| Formula | Case | Method | Remark | s-orbital spin population in the atom's PAW sphere [electrons] | p-orbital spin population in the atom's PAW sphere [electrons] |
|---|---|---|---|---|---|
| InGaZnO<sub>4</sub> in the amorphous state | O atom (neighbours Zn at 1.93 Å (which has 4 O), Zn at 1.93 Å (4 O), Ga at 1.97 Å (5 O), In at 2.34 Å (6 O); 2.74 Å from the defect) at interstitial H (charge 0; as H on metal; nearest metals Zn at 1.8 Å, Zn at 2.3 Å, In at 3.2 Å, Ga at 3.2 Å and In at 3.3 Å) | HSE06 on r2SCAN geometries | a learned potential made the glass; the structure isn't a minimum in HSE06; this form is never the stable one in HSE06 | 0.002 | 0.039 |